Calculated properties

Co (space group P63/mmc), randomly placed P atoms on Co sites, 12.0 per 100 lattice sites, begun with parallel moments by r2SCAN on PBEsol geometries (remark: this functional tends to overestimate metals' moments) → mean absolute local magnetic moment 1.44 μ_B, largest local magnetic moment magnitude 1.90 μ_B